formula  case  theory  remark  thermodynamic threshold energy at 0 K [eV]
electron-attachment-induced cleavage of vapor-phase ZrCl₃(NH₂) into neutral ZrCl₂(NH₂) and the atomic chlorine anion  -  B2GP-PLYP-D3(BJ)//ωB97X-D3(BJ)  not checked against measurements  1.49
gas-phase dissociative electron attachment e⁻ + NEtMe2 → (CH3)2NCHCH3⁻ + H  parent molecule: ethyldimethylamine  r2SCAN-D4//ωB97X-D3(BJ)  not checked against measurements  4.07